Crystal & Symmetry & Case & Method & Remark & E$_{rel}$ (reference: Amm2 ordering, 62% unlike pairs) [meV/atom] \\
\hline
V$_{6}$O$_{7}$F$_{5}$ & Amm2, no. 38 & ordering with Amm2 symmetry, 60% of pairs unlike & r2SCAN meta-GGA & doubtful: it includes the strain energy of another functional's geometry & -0.005 \\